a mean-field microkinetic model on r²SCAN+rVV10//rev-vdW-DF2 (worse than guessing on published processes) predicts that thermal ALD of Mo on Mo(110) from Mo((CH3)3CN)2Cl2, then O3 (doses: 10 Pa for 2 s then 100 Pa for 10 s, with 5 s purges) (remark: this model missed its lab check; the model has no sink for the precursor's carbon, so any that stays limits growth; saturation is unsure, as dense layers rebuild the surface; no growth of Mo, with solid C favoured; that may be false, as this functional puts deposition too far uphill) has a net Mo growth per cycle (100 °C) of 0.00 atoms/nm² and a net Mo growth per cycle (300 °C) of 0.00 atoms/nm².